DFT results

compound & system & theory & remark & energy of mixing from MoPBr and WPBr as such sheets [meV/atom] \\
\hline
ordered Mo$_{0.5}$W$_{0.5}$PBr & free-standing 2D crystal & r2SCAN meta-GGA & doubtful: it includes the strain energy of another functional's geometry & -4.074 \\
ordered Mo$_{0.25}$W$_{0.75}$PBr & free-standing 2D crystal & HSE06 hybrid DFT & doubtful: it includes the strain energy of another functional's geometry & -2.520 \\